When Tl4Fe3CoO8 (No. 3) is calculated with PBE+U, the heat of formation is -1.17 eV/atom.
We ran r²SCAN on Zn5Se4Te (No. 119) (+3% shear strain between [110] and [001]) and found that its CBM effective mass is 0.12 m₀.
We ran GGA-PBE on AuCuSn2 (No. 12) (-3% uniaxial strain along [001]) and found that its longest Au bond length in the first coordination shell is 2.870 Å and its ⟨ε_⊥⟩ is 0.827 %.
We ran DFT-LDA on Se (No. 152) (-1% uniaxial strain along [11-20]) (remark: doubtful: the gap is so narrow that the bands may be inverted) and found that its CBM effective mass is 0.05 m₀.
When Fe2CoNi (No. 225) (at 6 GPa) is calculated with vdW-DF-cx, the density of states within about 0.2 eV of the Fermi energy is 1.463 states/eV per atom, the avg. Fermi velocity v_F is 1.990 10⁵ m/s, the spin polarisation near the Fermi level is -79.83 % and the maximum local spin moment is 2.620 μB.
When Nb2TiVO8 (Pmmm) is calculated with PET-OMat-S (machine-learned potential), the softest optical mode frequency at q = 0 (negative if unstable) is -89.11 cm^-1.
When LuGaO3 (No. 140) is calculated with GGA-PBE (remark: doubtful), the hole eff. mass (directional harmonic avg.) is 1.855 m₀.
We ran DFT-LDA on Li2ZrTeO6 (R3) and found that its CBM effective mass is 0.79 m₀.
When chalcopyrite LiInTe2 (+4.5% biaxial strain in the (001) plane) is calculated with GGA-PBE, the strain along the (001) plane normal is -5.345 %.
When TaNb (No. 65) is calculated with GGA-PBE, the density of states within about 0.2 eV of the Fermi energy is 1.436 states/eV per atom and the avg. Fermi velocity v_F is 5.247 10⁵ m/s.
We ran EAM (force field) on β-CoAl (+2% biaxial strain in the (001) plane) (remark: without LO-TO splitting) and found that its highest-frequency Γ mode without LO–TO splitting is 283 cm^-1.
We ran HSE on ScCu2InO4 (No. 164) and found that its calculated direct band gap is 3.112 eV.
We ran GGA-PBE on ZrSi3Ge4 (No. 6) and found that its volume per atom is 19.8 Å^3/atom.
We ran GFN1-xTB (tight binding) on Sn4Si (R-3m) and found that its c44 is 9.91 GPa, its VRH Poisson's ratio is 0.442, its empirically predicted hardness H_V is 1.057 GPa, its longitudinal sound velocity v_l (polycrystalline) is 3.567 km/s, its transverse wave speed c_T in a polycrystalline solid is 1.148 km/s and its Debye temperature derived from elastic moduli is 123.3 K.
We ran GGA-PBEsol on WMo3 (No. 10) (+4.5% uniaxial strain along [100]) and found that its longest Mo bond length in the first coordination shell is 2.835 Å and its ⟨ε_⊥⟩ is -1.313 %.
When PbSi11 (No. 156) is calculated with GFN1-xTB (tight binding), the bulk modulus K is 71 GPa.